According to r2SCAN, double perovskite MgO6OsSr2 (species: H2, start: crystal) has an energy released on H2 uptake of 1.45 eV per molecule and a relative mass taken up as H2 in the first step of 1.25 %. According to PBE, hexagonal GeSn3Zr5 (P6_3/mcm, No. 193) (species: H2, start: crystal) has an energy released on H2 uptake of 0.59 eV per molecule and a relative mass taken up as H2 in the first step of 0.51 %. At the r2SCAN level, hexagonal FeSb2Zr6 (P-62m, No. 189) shows an energy released on H2 uptake of 1.80 eV per molecule and a relative mass taken up as H2 in the first step of 0.36 %. At the r2SCAN level, hexagonal Bi3CuZr5 (P6_3/mcm, No. 193) shows an energy released on H2 uptake of 1.17 eV per molecule and a relative mass taken up as H2 in the first step of 0.32 %.